With r2SCAN+rVV10, we obtain for BaHg2ZnSe4 in I222 a theoretical E$_g$ of 1.10 eV.
With HSEsol, we obtain for Cd$_2$SiTe$_4$ in I-42m, #121 a theoretical E$_g$ of 2.33 eV.
With r2SCAN, we obtain for Be$_2$ReN$_3$ in P6$_3$/mmc, #194 a theoretical E$_g$ of 0.66 eV.
With HSE06, we obtain for K$_2$Y$_2$ZnO$_5$ in P3m1, #156 a theoretical E$_g$ of 4.08 eV.